Within SOGGA11, Ir-site Au in tetragonal ScIr2In [P4/mmm, #123] (1 in 16) (remark: doubtful: it includes the strain energy of another functional's geometry) is found to have an energy of substitution of 0.27 eV.

Sn-site Bi (site 6 of 7) in orthorhombic Sn7Ge2Si5 [Imm2, #44] (1 in 14) was studied in r2SCAN, where its energy of substitution equals 0.88 eV.

Within r2SCAN+D3(BJ)-ATM, O-site Se (site 2 of 2) in behoite (BeH2O2) (1 in 16) is found to have an energy of substitution of 4.82 eV.

Within PBEsol+D3(BJ), Zn-site Ga (next to 3 S and 1 Se) in hexagonal Zn3S2Se [P63mc, #186] (1 in 24) (remark: doubtful: it includes the strain energy of another functional's geometry) is found to have an energy of substitution of 1.36 eV.

P-site As in orthorhombic IrPTe [Pca21, #29] (1 in 8) was studied in PBEsol, where its energy of substitution equals 0.41 eV.

Al substituting for Sn in PbSnO3 [R-3] (1 in 8) was studied in PBEsol (remark: doubtful: it relaxed to a cell whose proportions differ from the given one's by over 8%), where its energy of substitution equals -1.46 eV.

Ag-site Zn (site 6 of 7) in monoclinic Pd5Ag7Sn3Sb [Pm, #6] (1 in 14) was studied in PBEsol, where its energy of substitution equals -0.26 eV.

Within r2SCAN+rVV10, Au substituting for Ru in SrRuIr2Ga4 [R-3m] (1 in 4) is found to have an energy of substitution of 0.97 eV.

Ag-site Au in tetragonal ScPd9Ag2 [P4/mmm, #123] (1 in 8) was studied in PBEsol, where its energy of substitution equals -0.19 eV.

Within PBEsol, Ge-site Si in orthorhombic Na2Ga2GeS6 [Fdd2, #43] (1 in 4) is found to have an energy of substitution of -1.04 eV.

Within PET-OMat-S (machine-learned potential), In-site Pb in tetragonal Yb2Pd2In [P4/mbm, #127] (1 in 6) (remark: doubtful: it relaxed to a cell whose proportions differ from the given one's by over 8%) is found to have an energy of substitution of 0.28 eV.

Within r2SCAN, Rh substituting for Ir in Y4IrIn [F-43m] (1 in 4) is found to have an energy of substitution of 0.26 eV.

Within MS0, Se-site P (site 5 of 5) in trigonal Mg3Cd3Se5Te [P3m1, #156] (1 in 20) (remark: doubtful: it includes the strain energy of another functional's geometry) is found to have an energy of substitution of 2.83 eV.

Within r2SCAN, Ga substituting for Ge (site 4 of 9) in SnGe9Si2 [Cm] (1 in 27) is found to have an energy of substitution of 0.12 eV.

C substituting for B (site 4 of 4) in B3Si [Imma] (1 in 24) was studied in r2SCAN, where its energy of substitution equals 1.90 eV.

Within PBEsol, Pb-site Al in rhombohedral Sc3BPb [R-3m, #166] (1 in 7) is found to have an energy of substitution of 1.10 eV.